DFT results

Formula, Space group, Functional, Remark, Formation energy from the elements [eV/atom]
Sc2In2BN5, "Cm, No. 8", PBE, doubtful: it includes the strain energy of another functional's geometry, -0.55